{"formula": "Hf₃Te₂", "sg": "I4/mmm, tetragonal", "case": "-0.75% (001) biaxial strain", "xc": "optB88-vdW", "density of states within about 0.2 eV of the Fermi energy [states/eV per atom]": 0.555, "energy difference ΔE with respect to the unstrained lattice [meV/atom]": 1.867, "⟨σ∥⟩ (tension positive) [GPa]": -1.552}
{"formula": "Ta₂Nb₂CN", "sg": "P3m1, trigonal", "case": "-1% (112̄0) biaxial strain", "xc": "DFT-r2SCAN", "density of states within about 0.2 eV of the Fermi energy [states/eV per atom]": 0.369, "energy difference ΔE with respect to the unstrained lattice [meV/atom]": 4.333, "⟨σ∥⟩ (tension positive) [GPa]": -5.284}
{"formula": "Mo3Cr", "sg": "Immm", "xc": "DFT-PBEsol", "density of states within about 0.2 eV of the Fermi energy [states/eV per atom]": 0.687, "avg. Fermi velocity vF [10⁵ m/s]": 5.951, "isotropic shear modulus μ (Hill approximation) [GPa]": 119.4, "polycrystalline Young's modulus (Hill) [GPa]": 313.0, "ν_VRH": 0.310, "longitudinal wave velocity of the polycrystalline aggregate [km s⁻¹]": 6.651}
{"formula": "Zn₂ScPd₃", "sg": "P4/mmm, tetragonal", "xc": "DFT-PBEsol", "density of states within about 0.2 eV of the Fermi energy [states/eV per atom]": 0.307, "direction-averaged Drude plasma frequency [eV]": 5.097, "ab-plane unscreened plasma frequency [eV]": 5.895, "(ρλ)_avg over directions [10⁻¹⁶ Ω m²]": 14.31, "ρλ figure of merit for basal-plane transport [10⁻¹⁶ Ω m²]": 11.04}
{"formula": "Sc2TiZn6", "sg": "P6/mmm", "xc": "PBEsol+SOC", "density of states within about 0.2 eV of the Fermi energy [states/eV per atom]": 0.729, "maximum spin magnetic moment on a single atom [μ_B]": 0.413, "maximum absolute local orbital moment [μ_B]": 0.007}
{"formula": "Sc2NS", "sg": "P63/mmc", "xc": "DFT-r2SCAN", "density of states within about 0.2 eV of the Fermi energy [states/eV per atom]": 0.397}
{"formula": "TiPt₅", "sg": "Cmmm, orthorhombic", "xc": "DFT (LDA)", "density of states within about 0.2 eV of the Fermi energy [states/eV per atom]": 0.821}
{"formula": "Ir₃Ga₂Al", "sg": "P4/mmm, tetragonal", "case": "+0.75% (001) biaxial strain", "xc": "DFT (LDA)", "remark": "doubtful: the average over energy may be far from the value at the Fermi level itself, and can even change the other way", "density of states within about 0.2 eV of the Fermi energy [states/eV per atom]": 0.415}